With DFT-PBE, we obtain for Ba2 O6 Sn1 Ta1 (space group No. 225) a calculated VBM–CBM gap of 0.00 eV.
Calculations on a substitutional bismuth impurity at the tellurium site (site 3 of 5) in ordered W0.5Mo0.5Se0.75Te1.25 (space group No. 6) (substitution level 1/10) with r2SCAN+D3(BJ) yield a ΔE_sub of 1.23 eV.
With MACE-MPA-0 (machine-learned potential), we obtain for Hf1 Mo1 N2 (space group No. 187) (remark: doubtful: it relaxed to a cell whose proportions differ from the given one's by over 8%) a bulk modulus of 209 GPa.
With DFT-r2SCAN, we obtain for the (10-10) facet of wurtzite Si0.5Ge0.5 (space group No. 186) (d_slab = 10.2 Å, hydrogen termination) an electron affinity (EA) of 3.47 eV.
With PET-OMAD-S+D3(BJ) (machine-learned potential), we obtain for a sheet of BiSbTe3 (space group R3m) (2 layers) a cleavage energy Ecl of 0.77 J/m².
Calculations on the (110) facet of ordered Ta0.75Nb0.25C (space group No. 123) (11.2 Å slab) with DFT-PBE yield an E_vac − EF of 3.64 eV.
Measurements on HfC (Fm-3m) find a work function of 3.47 eV (298 K). Calculations on the (001) facet of rock-salt HfC (space group No. 225) (6.9 Å slab) with DFT-PBEsol yield an E_vac − EF of 4.02 eV.
Calculations on a neutral F interstitial in CeO2 (space group I41/amd) (30-atom cell, Ce-rich) with r2SCAN+D3(BJ)-ATM (remark: doubtful: it includes the strain energy of another functional's geometry) yield a formation enthalpy of -1.00 eV.
With DFT-PBE, we obtain for ordered SrSe0.5S0.5 (space group No. 123) a V/N of 29.6 Å^3/atom.
With DFT-PBE, we obtain for Al6 As1 P5 (space group No. 25) a unit-cell edge length a of 3.925 angstrom, a cell parameter along the b axis of 11.78 angstrom and a c lattice constant of 5.542 angstrom.
With DFT-PBEsol, we obtain for a substitutional nickel impurity at the iron site in Fe1 Na1 O2 (space group No. 12) (substitution level 1/8) a unit-cell edge length a of 5.386 angstrom, a cell parameter along the b axis of 2.896 angstrom, a c lattice constant of 5.583 angstrom, a doped-site bond distance d_avg, averaged over the 6 nearest neighbours of 2.067 angstrom and a per-atom volume change ΔV/V0 of -1.065 %.
Calculations on a two-dimensional (2D) nanosheet of ordered In0.5Ga0.5Se (space group No. 160) (3-layer) with DFT-PBEsol (remark: doubtful) yield an electron affinity (EA) of 4.94 eV.
Calculations on a neutral vacancy on the zirconium sublattice (8-fold site) in ordered Zr0.75Ti0.25O2 (space group No. 121) (periodic cell with 24 atoms) with DFT-PBEsol yield a mean outward displacement of first-shell atoms from the defect site of 0.211 angstrom and a maximum host-atom displacement of 0.353 angstrom.
With DFT-PBEsol, we obtain for the (11-20) surface of TiTaC2 (space group R-3m) (6.2 Å film) a DOS near EF (about ±0.2 eV) of 0.579 states/eV per atom.
With DFT-PBE, we obtain for Al1 Ga1 N3 Sc1 (space group No. 107) a V/N of 10.1 Å^3/atom.
Calculations on the (100) facet of cristobalite-type BAsO4 (space group No. 82) (4.5 Å slab) with PBE+D3 yield an ionization potential of 6.25 eV.
Calculations on the (11-20) facet of ordered Sr0.5Ca0.5S0.5Te0.5 (space group No. 160) (6.6 Å slab) with DFT-PBE yield a γ_surf of 0.67 J/m².
With PBE+D3, we obtain for the (100) surface of AlNO4 (space group I-4) (9.2 Å film) an ionization potential of 7.32 eV.
With DFT-HSE06, we obtain for In16Se5S7 (space group Pm) (remark: doubtful: it includes the strain energy of another functional's geometry) a ΔE_mix vs. Pnnm In4Se3 and Pnnm In4S3 of 4.669 meV per atom.
Calculations on the (110) facet of L10 TiGa (15.7 Å slab) with revPBE yield a DOS near EF (about ±0.2 eV) of 0.854 states/eV per atom.
With DFT-PBE, we obtain for AgCuIn4 (space group I422) (remark: without LO-TO splitting) a maximum zone-center phonon frequency (no LO-TO splitting) of 161 cm⁻¹.
Calculations on ordered Ta0.75Nb0.25S2 (space group No. 164) with rVV10 yield a C33 of 52.11 GPa, a C44 of 13.85 GPa, an ω_max(Γ) of the simulation cell of 359.0 cm⁻¹, a ΔE_mix vs. P-3m1 TaS2 and P-3m1 NbS2 of -2.417 meV per atom and a Poisson's ratio (Voigt–Reuss–Hill average) of 0.238.
With DFT-PBE, we obtain for the (110) facet of Ru2 Ta1 Ti1 (space group No. 225) (6.6 Å slab) an E_vac − EF of 4.53 eV.
Calculations on a two-dimensional (2D) nanosheet of Janus SnSSe (5-layer) with HSEsol (remark: doubtful) yield an ionization potential of 5.88 eV.
Calculations on B2 IrAl with DFT-PBEsol yield an average band velocity magnitude at EF of 3.947 10⁵ m/s.
With HSE06@PBE, we obtain for the (010) facet of Al2 B3 P5 (space group No. 8) (6.8 Å slab) a calculated lowest direct bandgap of 1.577 eV.
Calculations on MgNiTi2O6 (space group R3) with mBJ yield a calculated widest DOS gap near the Fermi level EF of 3.329 eV and a calculated E_gap (HOMO-LUMO) of 3.329 eV.
With PBE+D3(BJ), we obtain for ZrSnS4 (space group P2/m) a unit-cell edge length a of 5.714 angstrom, a cell parameter along the b axis of 3.639 angstrom, a c lattice constant of 6.399 angstrom, a crystal density of 4.223 g cm⁻³, an average nearest-neighbour interatomic distance of 2.554 angstrom and a cell angle beta (conventional cell) of 91.98 deg.
Calculations on N5 Ta1 Ti2 V1 Zr1 (space group No. 44) with SCAN yield a DOS near EF (about ±0.4 eV) of 0.430 states/eV per atom, a spin polarisation near the Fermi level of 7.43 % and a largest on-site spin moment of 1.897 μ_B.
With vdW-DF2, we obtain for Co1 Ni1 Pd1 (space group No. 156) a magnetization M of 0.90 μB/atom.
With DFT (LDA), we obtain for Al1 As1 Ga3 N2 P1 (space group No. 8) an average bond length from P to its 4 closest atoms of 2.289 angstrom and an average bond length from As to its 4 closest atoms of 2.330 angstrom.
With SevenNet-l3i5 (machine-learned potential), we obtain for neutral tantalum on the silicon site (site 1 of 3) in C4 Si3 Ta1 (space group No. 156) (32-atom cell, μi = μi(pure element)) a formation enthalpy of 1.47 eV.